Simulation summary

## amorphous SiO2 with 4.1 OH/nm², MoO2Cl2 adsorbed on a full inhibitor layer of 2,2,6,6-tetramethyl-3,5-heptanedione (enol) (bound by Hthd + OH* → C11H19O2* + H2O; 1.4 per nm²), less one molecule per cell,, 1.45 nm² cell, gas at 10 Pa
transition-state theory on optB88-vdW//r2SCAN+rVV10 results
remark: not checked against measurements; one patch of a glass that a learned potential made; the slab has a lower form; with estimated vibrations
log10 of the equilibrium fractional coverage of the molecular (non-dissociated) precursor state at 400 °C, ignoring its reactions: -6.5

## amorphous Si3N4 with 4.3 NH2 and 4.3 NH per nm², MoO2Cl2 adsorbed on a full inhibitor layer of pivalic acid (bound by tBuCOOH + NH2* → C5H9O2* + NH3; 3.4 per nm²), 1.16 nm² cell, gas at 10 Pa
transition-state theory on r2SCAN+rVV10 results
remark: not checked against measurements; one patch of a glass that a learned potential made; the slab has a lower form; with estimated vibrations
log10 of the equilibrium fractional coverage of the molecular (non-dissociated) precursor state at 400 °C, ignoring its reactions: -10.8

## bare TiN(100), TiCl4 adsorbed on a full inhibitor layer of acetylacetone (enol) (bound by Hacac → C5H7O2* + ½ H2; 3.4 per nm²), less one molecule per cell,, 1.78 nm² cell, gas at 10 Pa
transition-state theory on optB88-vdW//r2SCAN+rVV10 results
remark: not checked against measurements; it binds more strongly between the inhibitors; the adsorbed precursor is ionized, so this holds only at about one per cell; with estimated vibrations
log10 of the equilibrium fractional coverage of the molecular (non-dissociated) precursor state at 250 °C, ignoring its reactions: -3.8

## bare (110) face of tungsten, butanoic acid adsorbed, 1.13 nm² cell, gas at 10 Pa
transition-state theory on r2SCAN+rVV10 results
remark: the adsorbed molecule has a nearly broken bond
log10 of the equilibrium fractional coverage of the molecular (non-dissociated) precursor state at 250 °C, ignoring its reactions: 0.0

## amorphous HfO2 with 6.7 OH per nm², (cyclopentadienyl)tris(dimethylamido)hafnium adsorbed on a full inhibitor layer of (dimethylamino)trimethylsilane (bound by SiMe3(NMe2) + H* → SiC3H9* + C2H7N; 2.5 per nm²), 1.19 nm² cell, gas at 10 Pa
transition-state theory on rev-vdW-DF2//r2SCAN+rVV10 results
remark: not checked against measurements; one patch of a glass that a learned potential made; with estimated vibrations
log10 of the equilibrium fractional coverage of the molecular (non-dissociated) precursor state at 250 °C, ignoring its reactions: -9.2

## amorphous Al2O3 with 7.2 OH per nm², Mo(CO)6 adsorbed on a full inhibitor layer of methanethiol (bound by MeSH + OH* → CH3S* + H2O; 4.5 per nm²), less one molecule per cell,, 1.11 nm² cell, gas at 10 Pa
transition-state theory on r2SCAN+rVV10 results
remark: not checked against measurements; one patch of a glass that a learned potential made; the slab has a lower form; with estimated vibrations
log10 of the equilibrium fractional coverage of the molecular (non-dissociated) precursor state at 250 °C, ignoring its reactions: -6.5

## bare Ru(0001), H2 adsorbed on a full inhibitor layer of methanesulfonic acid (bound by MeSO3H → CH3SO3* + ½ H2; 5.7 per nm²), 1.57 nm² cell, gas at 10 Pa
transition-state theory on optB88-vdW//r2SCAN+rVV10 results
remark: r2SCAN+rVV10 missed its lab check on layers' densities and losses; the reference surface relaxed to a lower form
log10 of the equilibrium fractional coverage of the molecular (non-dissociated) precursor state at 250 °C, ignoring its reactions: -5.2

## bare Cu(111), trimethylaluminium adsorbed on a full inhibitor layer of acetic acid (bound by AcOH → C2H3O2* + ½ H2; 6.7 per nm²), 1.48 nm² cell, gas at 10 Pa
transition-state theory on optB88-vdW//r2SCAN+rVV10 results
remark: not checked against measurements; with estimated vibrations
log10 of the equilibrium fractional coverage of the molecular (non-dissociated) precursor state at 250 °C, ignoring its reactions: -7.9